Compound, Space group, Case, Method, Result
CaYIr₄, "F4̄3m, cubic", Ir-193 Moessbauer spectrometry, r²SCAN, Mössbauer quadrupole splitting of iridium -3.24 mm/s; EFG V_zz (Ir) -21.0 ×10²¹ V/m²; η of the EFG at Ir 0.00
Sr₃Ir₄Zn₄, "I4̄3m, cubic", Ir-193 Moessbauer spectrometry, r²SCAN, Mössbauer quadrupole splitting of iridium -3.71 mm/s; EFG V_zz (Ir) -24.0 ×10²¹ V/m²; η of the EFG at Ir 0.00
Sc₃Ir₂PdAl₃, "P6̄2m, hexagonal", Ir-193 Moessbauer spectrometry, r²SCAN, Mössbauer quadrupole splitting of iridium 4.07 mm/s; EFG V_zz (Ir) 26.4 ×10²¹ V/m²; η of the EFG at Ir 0.00
MgAu₂Zn, "P4/mmm, tetragonal", Au-197 Moessbauer spectrometry, r²SCAN, Mössbauer quadrupole splitting of gold -0.33 mm/s; EFG V_zz (Au) -3.08 ×10²¹ V/m²; η of the EFG at Au 0.00
Y₄IrAg₃, "R3̄m, rhombohedral", Ir-193 Moessbauer spectrometry, r²SCAN, Mössbauer quadrupole splitting of iridium 1.47 mm/s; EFG V_zz (Ir) 9.55 ×10²¹ V/m²; η of the EFG at Ir 0.00
Pb3SnSe4, P4/mmm, 119Sn Mössbauer spectrum, r2SCAN+rVV10, Mössbauer quadrupole splitting of tin 0.03 mm/s; EFG V_zz (Sn) -0.31 ×10²¹ V/m²
NiAu2, I4/mmm, 197Au Mössbauer spectrum, r²SCAN, Mössbauer quadrupole splitting of gold 0.28 mm/s; EFG V_zz (Au) 2.66 ×10²¹ V/m²; η of the EFG at Au 0.16
CsRbAuH₃, "P6₃/mmc, hexagonal", Au-197 Moessbauer spectrometry, r²SCAN, Mössbauer quadrupole splitting of gold 10.25 mm/s; EFG V_zz (Au) 96.6 ×10²¹ V/m²; η of the EFG at Au 0.00